| crystal | space group | case | theory | remark | result |
|---|---|---|---|---|---|
| tetragonal O₈SiZr₃ | I4̄2m | native zirconium interstitial | r2SCAN with HSE06 band edges | further charges may be stable | (+1/0) thermodynamic transition level above the valence band edge 4.83 eV; (+1/0) thermodynamic transition level below the conduction band edge 0.82 eV |
| FeSi2 | P4/mmm | (101) surface, ending in Si over Fe | r²SCAN | - | surface energy 1.67 J m⁻² |
| orthorhombic calcium niobium oxide (Ca₂Nb₂O₇) | Cmc2₁ | (010) facet, top layer O, then Ca and O, from the bulk band edges | r²SCAN | - | ionization energy 6.97 eV |
| 15R-ZnS | R3m | F on S's site, site 3a at 0 0 0.58, in the growth that favours it most | r2SCAN with HSE06 band edges | - | E_form (EF at midgap) 1.03 eV |